DFT results

Calculations on thermally driven ALD of Ir on Ir(111) with iridium 2,4-pentanedionate, Ir(C5H7O2)3, followed by H2O (doses: 10 Pa for 2 s then 100 Pa for 10 s, with 5 s purges, acac: acetylacetonate) with a mean-field microkinetic model on optB88-vdW//rev-vdW-DF2 (worse than guessing on published processes) (remark: this model missed its lab check; the model has no sink for the precursor's carbon, so any that stays limits growth; no growth of Ir, with solid C favoured; that may be false, as this functional puts deposition too far uphill) yield a net Ir deposition per ALD cycle at 100 °C of 0.016 atoms/nm². Calculations on thermal ALD of IrSi on Si-terminated IrSi(011) (axes b < a < c) from IrH(PF3)4, then SiH2Cl2 (doses: 10 Pa for 2 s then 100 Pa for 10 s, with 5 s purges) with a mean-field microkinetic model on rev-vdW-DF2 (worse than guessing on published processes) (remark: this model missed its lab check; growth from the precursor alone may be false; saturation is unsure, as dense layers rebuild the surface; no growth of IrSi; that may be false, as this functional puts deposition too far uphill; not yet steady) yield a net Ir deposition per ALD cycle at 300 °C of 0.014 atoms/nm², a net Si deposition per ALD cycle at 300 °C of 0.024 atoms/nm², a net Ir deposition per ALD cycle at 400 °C of 0.00 atoms/nm² and a net Si deposition per ALD cycle at 400 °C of 0.0051 atoms/nm².